Computed values

We ran HSE06 on the Pt2WGe3 (110) surface (space group Pmc21, No. 26) (slab thickness = 10.1 Å) (remark: doubtful: it includes the strain energy of another functional's geometry) and found that its surface energy σ is 1.68 J/m2.
We ran PET-OMat-S (machine-learned potential) on the AlPd4Sc5 (101) surface (space group P4/mmm, No. 123) (slab thickness = 9.7 Å) and found that its surface energy σ is 1.42 J/m2.